DFT results

Formula & Space group & Theory & Result \\
\hline
tantalum disilicide & P3112 & DFT (PBE) & electronic density of states near the Fermi level (within about 0.4 eV) 0.302 states/eV per atom \\
tetragonal molybdenum dioxide & - & SCAN & electronic density of states near the Fermi level (within about 0.4 eV) 0.228 states/eV per atom; spin polarization near the Fermi level 98.07 %; highest spin magnetic moment among all atomic sites 1.907 μB \\